Computed values

According to r2SCAN+rVV10, the etch step (*Ge)(*GeH)2GeF + H2O(g) → (*GeH)2GeF(OH) + *GeH (H2O breaking the Ge-Ge back bond) on Ge(110):H (1 H per top Ge) (cell area 1.36 nm²) has a newly formed Ge–O bond distance in the product state of 1.79 angstrom and a newly formed Ge–H bond distance in the product state of 1.54 angstrom.